DFT results

According to r²SCAN+rVV10, Nowotny–Juza LiZnN has a crystal density of 5.03 g cm⁻³, an E_compound − E_competing phases of -100 meV per atom and an atomisation energy per atom of 3.12 eV per atom. In experiments on it, the density is 4.61 g/cm³ (antifluorite type).

According to PBEsol+DMFT at 600 K with a fixed double counting, paramagnetic, tetragonal CaMn₂Ge₂ (I4/mmm) (double counting: fixed, kelvin: 600) has a band gap of the paramagnetic state from DMFT of 0.0 eV, a maximum persistent local magnetic moment along one axis in the paramagnetic state (DMFT) of 3.2 Bohr magnetons and a highest DMFT-calculated instantaneous local moment along the quantization axis of 3.45 Bohr magnetons.